1. GeSiO₄ (I4₁md, no. 109): SevenNet-l3i5 (machine-learned potential) formation enthalpy -2.09 eV atom⁻¹
2. zirconium titanium telluride (Zr₃TiTe₈) (P2/m, no. 10): PBE+D3(BJ) formation enthalpy -0.84 eV atom⁻¹
3. TiAs (P63/mmc): PBE formation enthalpy -0.92 eV atom⁻¹
4. niobium tungsten telluride (NbWTe₄) (Cm, no. 8): PET-OMat-S (machine-learned potential) (remark: doubtful: it includes the strain energy of another functional's geometry) formation enthalpy -0.25 eV atom⁻¹